Computed values

wurtzite beryllium monoxide, Cr substitutional on Be (CrBe); r2SCAN meta-GGA (remark: this charge state isn't settled); distance from the Cr atom to its nearest neighbour, O (charge -1) 1.96 Å; displacement of the Cr atom from the lattice site (charge -1) 0.07 Å; distance from the Cr atom to its nearest neighbour, O (charge -2) 1.95 Å; displacement of the Cr atom from the lattice site (charge -2) 0.14 Å
alpha-quartz germanium oxide, Cr substitutional on Ge (CrGe); DD-RSH-CAM; distance from the Cr atom to its nearest neighbour, O (charge -1) 1.84 Å; displacement of the Cr atom from the lattice site (charge -1) 0.17 Å
magnesium aluminium oxide spinel, Cr substitutional on Mg (CrMg); r2SCAN meta-GGA; distance from the Cr atom to its nearest neighbour, O (charge +4) 1.65 Å; displacement of the Cr atom from the lattice site (charge +4) 0.01 Å; distance from the Cr atom to its nearest neighbour, O (charge +3) 1.71 Å; displacement of the Cr atom from the lattice site (charge +3) 0.01 Å; distance from the Cr atom to its nearest neighbour, O (charge +1) 1.89 Å; displacement of the Cr atom from the lattice site (charge +1) 0.04 Å
hafnium zirconate [P21], Cr substitutional on Hf (CrHf), ordered phase of the alloy; HSE06 hybrid DFT (remark: this charge state isn't settled); distance from the Cr atom to its nearest neighbour, O (charge -3) 2.04 Å; displacement of the Cr atom from the lattice site (charge -3) 0.20 Å